First-principles data

Si(100)-(2×1), with one NH2 and one H on each dimer, and every NH2 on the same side of the row, B atom (bonded to 3 F, and to N of the surface) of intact adsorbed BF3, coverage 0.85 per nm²
functional: HSE06 ΔSCF on r2SCAN+rVV10 geometries
remark: its lab check passed, but had no case like this
core-level B 1s binding energy (from the vacuum level of the adsorbate-free surface, calibrated to one measured line): 197.98 eV